## Ga-substituted hexagonal MoSi₂(10-11) (one Mo site, 1.7 Å below the Si-terminated surface), Ga moves off-site on relaxation
BEEF-vdW on rescaled rev-vdW-DF2 geometries results
remark: the same calculation in rev-vdW-DF2 missed its lab check on pure metals
substitution energy (Ga taken from gaseous GaH3 minus 3/2 H2, Mo returned to solid Mo): 0.36 eV
segregation energy (from the like site 4.6 Å deep, negative if this site is favored): -2.27 eV